{"compound": "rhombohedral AlBSb2", "space_group": "R3m", "method": "PBEsol", "N(E) within ~0.2 eV of E_F [states/eV per atom]": 0.072}
{"compound": "tetragonal CoGaAl", "space_group": "P42/mmc", "method": "TM", "atomic volume [A^3/atom]": 14.4}
{"compound": "rhombohedral La2SnBr2", "space_group": "R-3m", "system": "biaxial ε_∥ = -2%, (0001) plane", "method": "r²SCAN+D3(BJ)", "atomic volume [A^3/atom]": 35.2}
{"compound": "MgTiGa2", "space_group": "P4/mmm", "method": "PBEsol", "heat of formation [eV atom⁻¹]": -0.35}
{"compound": "Sr3Sc2O6", "space_group": "I4/mmm", "system": "+6.75% shear strain between [100] and [001]", "method": "r²SCAN", "calculated direct gap E_g,dir [eV]": 3.022}
{"compound": "orthorhombic NbIrCo2", "space_group": "Amm2", "system": "uniaxial [010] strain of +1%", "method": "r²SCAN", "N(E) within ~0.2 eV of E_F [states/eV per atom]": 0.757, "strain energy per atom [meV/atom]": 1.431, "stress along the uniaxial loading direction (positive for tension) [GPa]": 3.666}
{"compound": "orthorhombic BaNa2GeSSe3", "space_group": "Cmm2", "method": "HSE06", "energy relative to the ordered Cm structure [meV/atom]": 1.415}
{"compound": "Hg3Zn3SSe5", "space_group": "P3m1", "system": "+3.6% biaxial strain in the (0001) plane", "method": "HSE06", "calculated VBM–CBM gap [eV]": 0.65}